{"formula": "beta-Si3N4", "case": "Fe(Si), charge -2, spin 2, about Cs symmetry, nucleus: Si with 4 N at 1.66 to 1.76 Å, 3.14 Å from the atom with the most spin, mean of 2 alike", "xc": "HSE06", "remark": "the isotropic part lacks core polarization", "²⁹Si HFC Axx (principal value of smallest magnitude) [MHz]": -2.84, "median-magnitude eigenvalue of A(²⁹Si) [MHz]": -3.45, "largest-magnitude principal value of the ²⁹Si hyperfine tensor [MHz]": -4.60}
{"formula": "diamond cubic Si", "sg": "No. 227", "case": "Zn(Si)-Zn(Si) complex, charge +1, spin 1/2, about C2h symmetry, nucleus: Si with 4 Si at 2.34 to 2.36 Å, 2.34 Å from the atom with the most spin, mean of 4 alike", "xc": "HSE06", "remark": "probably depends on the cell's size; sensitive to the k-mesh; the isotropic part lacks core polarization", "²⁹Si HFC Axx (principal value of smallest magnitude) [MHz]": -0.41, "median-magnitude eigenvalue of A(²⁹Si) [MHz]": 5.13, "largest-magnitude principal value of the ²⁹Si hyperfine tensor [MHz]": 5.69}
{"formula": "4H-SiC", "case": "B(Si)-B(Si) complex, 4H polytype, charge -1, spin 1/2, on the hexagonal site of Si and the hexagonal site of Si, about C1 symmetry, nucleus: Si with 4 C at 1.87 to 1.90 Å, 1.87 Å from the atom with the most spin, mean of 2 alike", "xc": "HSE06", "remark": "the isotropic part lacks core polarization", "²⁹Si HFC Axx (principal value of smallest magnitude) [MHz]": 26.2, "median-magnitude eigenvalue of A(²⁹Si) [MHz]": 27.7, "largest-magnitude principal value of the ²⁹Si hyperfine tensor [MHz]": 29.8}
{"formula": "alpha-quartz SiO2", "sg": "No. 154", "case": "Sb(Si), charge 0, spin 1/2, about C1 symmetry, nucleus: Si with 4 O at 1.61 to 1.62 Å, 3.34 Å from the atom with the most spin", "xc": "HSE06", "remark": "the isotropic part lacks core polarization", "²⁹Si HFC Axx (principal value of smallest magnitude) [MHz]": -12.9, "median-magnitude eigenvalue of A(²⁹Si) [MHz]": -12.9, "largest-magnitude principal value of the ²⁹Si hyperfine tensor [MHz]": -15.9}